Crystal & Space group & Method & Bader partial charge averaged over Ag sites [e] & Bader partial charge averaged over B sites [e] & Bader partial charge averaged over Se sites [e] \\
\hline
AgBSe2 & I-42d & DFT (r2SCAN) & 0.36 & 0.79 & -0.58 \\